When He(i)[0] in HfVSi2O7 (C2) (33-atom supercell, referenced to the pure elements) is calculated with DFT-r2SCAN, the formation enthalpy is 0.58 eV.